LaAlO3 (amorphous), one Kr atom by transition-state theory on r2SCAN+rVV10 (remark: not checked against measurements; a learned potential made the glass; uncertain by an order of magnitude or more; a real film may be far more permeable; in some cells a lower path may be missing, or what the saddle joins is unconfirmed, or the barrier is only a lower bound for its path) => log10 permeability in mol/(m s Pa) at 25 °C (dilute-gas limit, median of 5 cells) -90.0, log10 permeability in mol/(m s Pa) at 200 °C (dilute-gas limit, median of 5 cells) -62.1, log10 permeability in mol/(m s Pa) at 400 °C (dilute-gas limit, median of 5 cells) -48.0